Crystal  Symmetry  Case  Method  Remark  Result
MoP  P-6m2  Ru_Mo, chemical-potential range limited by precipitation of the pure elements or by vacancies forming spontaneously, without other compounds as competing phases  optB86b-vdW on r2SCAN geometries  not checked against measurements  dissolution energy of Ru from bulk Ru (Mo-rich) 0.92 eV; dissolution energy of Ru from bulk Ru (P-rich) -0.45 eV
nitrided SiO2 on Si(110)  -  Si dangling bond (backed by three O) (charge +1; 5.7 Å into the amorphous SiO2 from the interface; nearest its centre are Si at 0.0 Å, O at 1.5 Å and O at 1.5 Å) in a stack  PBEsol on HSE06 geometries  atoms' shifts narrowly missed their lab check; one small model of the interface  defect-induced initial-state Si 2p core-level shift for one atom 3.2 Å from the defect center 1.07 eV; defect-induced initial-state O 1s core-level shift for one atom 3.2 Å from the defect center 0.79 eV; defect-induced initial-state O 1s core-level shift for one atom 3.4 Å from the defect center 0.69 eV; defect-induced initial-state O 1s core-level shift for one atom 3.5 Å from the defect center 0.88 eV; defect-induced initial-state O 1s binding-energy shift for one atom 3.6 Å from the defect center (lower-valued of 2 site types at that distance) 0.67 eV; initial-state O 1s core-electron binding energy shift (ΔCEBE) induced by the defect on one atom lying 3.6 Å from its centre, the higher in value of 2 classes at that radius 0.84 eV
amorphous Al2O3 with 7.2 OH/nm²  -  reaction O-[C3H9Si]* + MoO2Cl2 → O-MoO2Cl* + [C3H9Si]Cl at a full inhibitor layer of hexamethyldisilazane (bound by SiMe3(NHSiMe3) + H* → SiC3H9* + SiC3H11N; 2.7 per nm²), less one molecule per cell,, 1.11 nm² supercell, gas pressure 10 Pa  transition-state theory on ωB97M-V//r2SCAN+rVV10  not checked against measurements; one patch of a glass that a learned potential made; the slab has a lower form; with estimated vibrations  log10 of the rate constant from the adsorbed state in s⁻¹ at 400 °C 0.6
gas-phase reaction Cu(iPrCp)2 → Cu(iPrCp) + iPrCp  -  -  a collision-limit estimate on ωB97M(2)//PBE0-D3(BJ)  not checked against measurements; the functionals disagree widely  upper-limit estimate of log10(k_∞ / s⁻¹) at T = 200 °C -4.1; upper-limit estimate of log10(k_∞ / s⁻¹) at T = 300 °C 0.3; upper-limit estimate of log10(k_∞ / s⁻¹) at T = 400 °C 3.3
a-InGaZnO4  -  Zn atom (bonded to 4 O; to 5 O without the defect; 2.53 Å from the defect) at an O vacancy holding one H (charge +1; as H on metal; the missing O was bonded to 1 In, 1 Ga and 1 Zn; nearest metals Ga at 2.0 Å, In at 2.3 Å, Zn at 2.5 Å, Ga at 2.8 Å and Ga at 3.2 Å)  r2SCAN  not checked against measurements; a learned potential made the glass; without the cell's charged background, about 0.2 eV higher per unit of positive charge; with the core hole its sign may differ  Zn 1s binding energy shift in the initial-state approximation, relative to the Zn mean in the pristine film 0.76 eV; Zn 1s binding energy shift in the initial-state approximation, relative to the same atom without the defect 0.73 eV
amorphous SiO2 with 4.1 OH per nm²  -  reaction O-H* + SiMe3(OMe) → O-SiMe3* + MeOH (SiMe3(OMe) = methoxytrimethylsilane), 1.45 nm² cell  ωB97M-V//r2SCAN+rVV10  not checked against measurements; one patch of a glass that a learned potential made; the slab has a lower form  reaction energy with the products still adsorbed, referenced to the separated reactants -0.88 eV; reaction energy from the separated reactants to the separated products -0.42 eV; reaction energy for desorption of the gaseous product 0.46 eV
amorphous In-Ga mixed oxide with a molar In-to-Ga ratio of 1:5  -  O atom (bonded to 2 In and 2 Ga; 2.55 Å from the defect) at an O vacancy holding one H (charge +1; as H on metal; the missing O was bonded to 1 In and 3 Ga; nearest metals Ga at 2.0 Å, In at 2.3 Å, Ga at 2.4 Å, Ga at 2.9 Å and In at 3.6 Å)  LAK on r2SCAN geometries  such values missed their lab check; a learned potential made the glass  ¹⁷O quadrupolar coupling constant C_Q -3.28 MHz
amorphous SiCN:H with a hydrogen content of 21 at.% (simulation cell Si46N32C26H28)  -  one HCl molecule  rev-vdW-DF2 on r2SCAN+rVV10 geometries  not checked against measurements; the glass is a bond-switching model; for the intact gas, which may also react with the glass; may be too low, as a cell with no path isn't counted  barrier to permeation (highest point of the easiest path through the glass, relative to the free gas, median from one cell) 0.90 eV
bare NiAl (110) substrate  -  Si atom (bonded to H and N, and to 2 Ni of the surface) of intact adsorbed SiH3(NEt2), θ = 1.08 nm⁻²  r2SCAN+rVV10  -  d_Si-H 1.49 angstrom; d_Si-N 1.83 angstrom; Si–Ni bond length to the surface 2.26 angstrom; height above the topmost non-hydrogen atom of the adsorbate-free surface 1.8 angstrom
the reaction CH3CH2CH2CH* → CH3CH2CH2C* + H* on Ru(10-15)  -  -  rev-vdW-DF2  not checked against measurements  reaction energy at infinite separation of the adsorbed species -0.71 eV
the gas-phase reaction GaEt3 + H2S → GaEt2(SH) + C2H6  -  -  ωB97M-V//PBE0-D3(BJ)  not checked against measurements; the barrier from the reactants' complex may be much higher  ΔH^‡ at 298 K for one step, referenced to isolated reactants 43.8 kJ mol⁻¹; one-step Gibbs activation energy at 298 K and 1 bar with respect to the free reactants 89 kJ mol⁻¹; one-step Gibbs activation energy at 500 K and 1 bar with respect to the free reactants 120 kJ mol⁻¹; one-step Gibbs activation energy at 700 K and 1 bar with respect to the free reactants 151 kJ mol⁻¹
gas-phase C2H4 elimination from Ir(C2H4)(CO)⁻ yielding Ir(CO)⁻  -  -  ωB97M-V//ωB97X-D3(BJ)  not checked against measurements; unsure, as CCSD(T) disagrees; includes a large, rough spin-orbit shift  D(0 K) 2.19 eV
gas-phase reaction YCp2(vinyl) → YCp2 + vinyl  -  -  PBE0-D3(BJ)  -  r(Y-C), leaving ligand, reactant geometry 2.321 angstrom; cumulative Wiberg-Mayer bond order of the leaving ligand to the remaining fragment 0.69; relaxed force constant of the dissociating bond 161 N/m; sum of Bader atomic charges over the leaving ligand in the reactant -0.67 e; D_e to unrelaxed fragments 368 kJ mol⁻¹
GaF3(01-12) with a single GaF3 unit added  -  reaction Ga* + 3 F* + 2 Hacac(g) → GaF(acac)2(g) + 2 HF(g) at the added Ga atom (originally bonded to 6 F), 2.01 nm² surface cell  ωB97M-V//r2SCAN+rVV10  r2SCAN+rVV10 missed its lab check on which materials etch  ΔE_rxn per atom removed (overall reaction) 1.62 eV
Cl/Si(100)-(2×1) at one Cl per dimer atom  -  reaction SiCl4 → SiCl3* + Cl* (opening one of the surface's Si-Si bonds), 1.18 nm² supercell, gas pressure 10 Pa  transition-state theory on HSE06-D3(BJ)//r2SCAN+rVV10  r2SCAN+rVV10 missed its lab check on sticking probabilities; the product can fall back, so it assumes a further step that takes 1 s  log10 of the net rate per site in s⁻¹ at 150 °C, ignoring competing reactions -41.2; log10 of the net rate per site in s⁻¹ at 250 °C, ignoring competing reactions -33.2; log10 of the net rate per site in s⁻¹ at 350 °C, ignoring competing reactions -27.9; log10 of the net rate per site in s⁻¹ at 450 °C, ignoring competing reactions -25.2
splitting of surface-bound MoO(NH3)Cl4 into surface-bound MoO(NH3)Cl3 and one chlorine adatom on the (001) face of beta-Mo2N terminated by molybdenum and nitrogen  -  -  optB88-vdW//rev-vdW-DF2  this method puts whole depositions too far uphill  reaction energy at infinite separation of the adsorbed species -2.21 eV
adsorbed CH on the (111) surface of iridium  -  surface cell area 1.03 nm²  rev-vdW-DF2  -  electron work function at a surface coverage of 13.6 nm⁻² 3.21 eV; mean Bader partial charge summed over each adsorbate, at 13.6 adsorbates per square nanometer -0.31 e; electron work function at a surface coverage of 15.5 nm⁻² 2.98 eV; mean Bader partial charge summed over each adsorbate, at 15.5 adsorbates per square nanometer -0.31 e
B2 RuAl  Pm-3m  Y on Al's site  r2SCAN  not checked against measurements  principal value of the isotropic elastic dipole tensor, P (positive = expansive) 16.9 eV
zinc blende Si0.5Ge0.5  -  V_Si–H_i complex, an ordered alloy, charge -3, atom: Ge with 3 Si at 2.42 to 2.43 Å, 2.0 Å from the defect  HSE06 ΔSCF on r2SCAN geometries  such values missed their lab check; one k-point can split like atoms by about 0.3 eV  Ge 2p core-level shift relative to the perfect crystal -1.62 eV
HfO2 in the tetragonal P42/nmc phase with 12.5% cerium substitution on the cation sublattice  -  film constrained in plane to the (111) net of the polar phase, biaxially strained by -2%, own lowest-energy orientation, alloy modeled by one Hf28Ce4O64 SQS  PBEsol  the same calculation in r2SCAN+rVV10 missed its lab check; the tetragonal cell is distorted, and is tetragonal only on average  average low-frequency dielectric constant at constant strain 26.4; zero-frequency out-of-plane permittivity, strain-clamped, with the fourfold axis roughly 55° from the film normal 22.8; lowest principal static dielectric constant at constant strain 19.0; intermediate principal low-frequency dielectric constant at constant strain, ionic plus electronic 26.1; largest principal low-frequency dielectric constant, clamped (fixed strain) 34.0
C2H4 precursor or reactant on an unpassivated monoclinic HfO2(-111) surface  -  adsorbed as the whole molecule, 0.76 per square nanometre  ωB97M-V//r2SCAN+rVV10  -  electronic adsorption energy ΔE_ads, exothermic negative -0.69 eV
gas-phase reaction Fe(CO)4(thf) → Fe(CO)4 + THF  -  thf: tetrahydrofuran  a collision-limit estimate on r2SCAN-D4//PBE0-D3(BJ)  not checked against measurements; a ground state's spin is unsure; at the collision or kT/h limit  upper-limit estimate of log10(k_∞ / s⁻¹) at T = 400 °C 13.1
gas-phase reaction SnCl3(NEtMe) → SnCl3(NHMe) + C2H4  -  -  r2SCAN-D4//PBE0-D3(BJ)  not checked against measurements  enthalpy of reaction at 298 K 87.5 kJ mol⁻¹
one O atom adsorbed on bare β-Mo2N-type tetragonal W2N(001)  -  -  transition-state theory on rev-vdW-DF2  the same calculation in r2SCAN+rVV10 missed its lab check on barriers; the surface is metastable, as it has a lower form  adatom hop rate per path along the second-easiest diffusion direction at 25 °C 67 s⁻¹; adatom hop rate per path along the second-easiest diffusion direction at 100 °C 10000 s⁻¹; adatom hop rate per path along the second-easiest diffusion direction at 250 °C 3.1e+06 s⁻¹; adatom hop rate per path along the second-easiest diffusion direction at 400 °C 7.3e+07 s⁻¹